Computed values

a t-HfO2 (112) slab in vacuum (P42/nmc, 8 cation layers) (Miller indices refer to a 3.6 × 3.6 × 5.2 Å cell, 1×2 supercell, clean surfaces) was studied in r2SCAN+rVV10 (remark: not checked against measurements; it may have no barrier to the lower form; only metastable), where its spacing between cation layers 1 and 2 (counted from the surface, mean of both faces) equals 1.574 Å, its spacing between cation layers 2 and 3 (counted from the surface, mean of both faces) equals 1.916 Å, its spacing between cation layers 3 and 4 (counted from the surface, mean of both faces) equals 1.739 Å and its spacing between cation layers 4 and 5 (counted from the surface, mean of both faces) equals 1.889 Å.

a t-Hf0.5Zr0.5O2 (110) slab in vacuum (P42/nmc, 6 cation layers) (2 NH-for-O substitution(s) per 26 Å² surface cell on each side, layer-by-layer Hf/Zr ordering, indices of the 3.6 × 3.6 × 5.2 Å bulk cell) was studied in r2SCAN+rVV10 (remark: not checked against measurements; it may have no barrier to the lower form; only metastable), where its spacing between cation layers 1 and 2 (counted from the surface, mean of both faces) equals 2.424 Å, its spacing between cation layers 2 and 3 (counted from the surface, mean of both faces) equals 2.562 Å and its spacing between cation layers 3 and 4 (counted from the surface, mean of both faces) equals 2.545 Å.

a freestanding ZrO2 membrane with (111) faces and 5 cation layers, derived from the polar oIII polymorph (Pca2_1) (polarization along the c axis, (1×2) surface cell, 1 O²⁻ added to the positive side and 1 removed from the negative side per 92 Å²) was studied in r2SCAN+rVV10 (remark: not checked against measurements), where its spacing between cation layers 1 and 2 (counted from the polarization's positive face) equals 2.946 Å, its spacing between cation layers 2 and 3 (counted from the polarization's positive face) equals 2.959 Å, its spacing between cation layers 3 and 4 (counted from the polarization's positive face) equals 2.968 Å and its spacing between cation layers 4 and 5 (counted from the polarization's positive face) equals 2.964 Å.